{"compound": "SrBiS2F", "system": "2D slab", "method": "SCAN", "electron affinity [eV]": 4.40}
{"compound": "ZnSiS3", "space_group": "R3m, rhombohedral", "system": "2D slab, 3 ML", "method": "PBE+D3(BJ)", "mean distance to the nearest neighbour [Å]": 2.305, "height between the outermost atoms [Å]": 23.86, "mean spacing of the layers [Å]": 8.937}
{"compound": "(010) Ti2HfCN2 surface", "space_group": "Imm2, orthorhombic", "system": "thickness t = 8.7 Å", "method": "optB88-vdW", "work function [eV]": 3.28}
{"compound": "Mg-Pt-Al compound Mg3Pt2Al", "space_group": "Fd-3m, cubic", "system": "copper substituting for platinum, 1-in-8 replacement", "method": "GGA-PBE", "density of states within about 0.4 eV of the Fermi level [states/eV per atom]": 0.361}
{"compound": "Tl-In compound TlIn", "space_group": "R-3m, rhombohedral", "system": "silver substituting for thallium, 1-in-16 replacement", "method": "GGA-PBE", "remark": "doubtful", "substitution energy [eV]": 0.07}
{"compound": "Fe5CoNi4", "space_group": "P2/m", "method": "WC", "magnetic moment [μB/atom]": 1.68}
{"compound": "Na2HgO2 (sodium mercury oxide)", "space_group": "I4/mmm, tetragonal", "system": "(110) face, thickness t = 9.8 Å", "method": "GGA-PBEsol", "remark": "doubtful: it includes the strain energy of another functional's geometry", "surface energy [J/m2]": 0.29}
{"compound": "TiBrCl", "space_group": "P4/nmm", "method": "TPSS", "remark": "doubtful", "hole mass (harmonic mean over directions) [m_e]": 2.926}
{"compound": "ordered Ge0.9375Si0.0625", "space_group": "Pm, monoclinic", "method": "LDA", "calculated gap between filled and empty levels [eV]": 0.000}
{"compound": "ZrN", "space_group": "P63/mmc", "system": "(10-10) surface, 8.2 Å film", "method": "GGA-PBEsol", "work function [eV]": 4.01, "expt.": "ZrN (Fm-3m): work function = 3.9 eV"}
{"compound": "(10-10) wurtzite GaSb surface", "system": "thickness t = 14.9 Å", "method": "GGA-PBEsol", "surface energy [J/m2]": 0.47}
{"compound": "In3Al2P3As2", "space_group": "R3m, rhombohedral", "system": "tellurium substituting for arsenic (next to 1 Al and 3 In), x_Te = 16.7%", "method": "GGA-PBEsol", "lattice constant a [Å]": 4.115, "lattice constant c [Å]": 50.58, "mean distance from the doped site to its 4 nearest neighbours [Å]": 2.784, "change in volume per atom [%]": 1.861}
{"compound": "NbSeSBr2", "space_group": "C2/m, monoclinic", "system": "2D slab, 1-layer-thick film", "method": "r2SCAN+D3(BJ)", "electron affinity [eV]": 4.32}
{"compound": "CsAg3S2 (cesium silver sulfide)", "space_group": "C2/m, monoclinic", "system": "(100) face, thickness t = 21.9 Å", "method": "LDA", "electron affinity [eV]": 3.78}
{"compound": "diamond cubic Si", "method": "r²SCAN", "calculated band gap [eV]": 0.78, "expt.": "band gap = 1.11 eV (cubic)"}
{"compound": "(001) scheelite-type AgO4I surface", "system": "thickness t = 11.7 Å", "method": "r²SCAN", "electron affinity [eV]": 6.69}
{"compound": "CoNi3Si8 (cobalt nickel silicide)", "space_group": "Cmmm, orthorhombic", "method": "r²SCAN", "density of states within about 0.4 eV of the Fermi level [states/eV per atom]": 0.157}
{"compound": "ZrPtSi (zirconium platinum silicide)", "space_group": "Pnma, orthorhombic", "system": "(001) face, thickness t = 11.3 Å", "method": "GGA-PBEsol", "surface energy [J/m2]": 2.59}
{"compound": "InTe", "space_group": "P63/mmc", "system": "sheet, 3 layers", "method": "LDA", "electron affinity [eV]": 4.57}
{"compound": "Mo-W-Co-Ir compound MoW5CoIr", "space_group": "Pmm2, orthorhombic", "method": "GGA-PBE", "magnetic moment [μB/atom]": 0.16}
{"compound": "Ni-Cu compound NiCu", "space_group": "P-6m2, hexagonal", "system": "(11-20) face, thickness t = 8.6 Å", "method": "GGA-PBEsol", "surface energy [J/m2]": 2.38}
{"compound": "(10-11) alpha-Bi surface", "system": "thickness t = 7.4 Å", "method": "GGA-PBE", "work function [eV]": 4.27, "expt.": "Bi (α-As type, R-3m): work function = 4.3 eV"}
{"compound": "ordered Hg0.5Zn0.5Te", "space_group": "R3m, rhombohedral", "method": "GGA-PBEsol", "formation energy [eV/atom]": -0.25}
{"compound": "Al3N2P", "space_group": "Imm2", "method": "MACE-MPA-0+D3(BJ) (machine-learned potential)", "elastic Debye temperature [K]": 699.4}
{"compound": "ordered ZnSe0.2Te0.8", "space_group": "I-4, tetragonal", "method": "GGA-PBE", "calculated band gap [eV]": 1.26}
{"compound": "1T-HfS2", "method": "rev-vdW-DF2", "calculated smallest direct gap [eV]": 1.860}
{"compound": "(010) ordered Hf0.5Zr0.5S2 surface", "space_group": "P2_1/c, monoclinic", "system": "thickness t = 12.5 Å", "method": "HSE06@PBE", "calculated band gap [eV]": 1.94}
{"compound": "In2GaSb3", "space_group": "P3m1", "system": "neutral In vacancy (site 2 of 2), 24-atom cell", "method": "r²SCAN", "density of states within about 0.4 eV of the Fermi level [states/eV per atom]": 0.332}
{"compound": "BiSbSeTe2", "space_group": "R3m, rhombohedral", "system": "2D slab, 1-layer-thick film", "method": "PBE+D3", "remark": "doubtful", "electron affinity [eV]": 4.39}
{"compound": "TiCo6Ge6 (titanium cobalt germanide)", "space_group": "P6/mmm, hexagonal", "method": "GGA-PBE", "lattice constant a [Å]": 5.033, "lattice constant c [Å]": 7.700, "density [g/cm³]": 8.232, "mean distance to the nearest neighbour [Å]": 2.444, "shortest distance between two atoms [Å]": 2.405}
{"compound": "(111) vacancy-ordered double perovskite Cs2MoCl6 surface", "system": "thickness t = 6.1 Å", "method": "r²SCAN", "magnetic moment [μB/atom]": 0.22}
{"compound": "ordered Hf0.25Ti0.75O2", "space_group": "C2/m, monoclinic", "system": "gallium substituting for titanium (site 2 of 2), x_Ga = 8.33%", "method": "GGA-PBEsol", "lattice constant a [Å]": 9.277, "lattice constant b [Å]": 6.030, "lattice constant c [Å]": 4.654, "mean distance from the doped site to its 6 nearest neighbours [Å]": 1.990, "change in volume per atom [%]": 0.124}